{"formula": "MgPtIn", "sg": "I4mm", "case": "(100)-oriented surface, 12.1 Å film", "xc": "HSE06 hybrid DFT", "computed bandgap [eV]": 0.00}
{"formula": "CoNiGe", "sg": "Pmc21", "case": "(110)-oriented surface, 10.0 Å film", "xc": "HSE06 hybrid DFT", "computed bandgap [eV]": 0.00}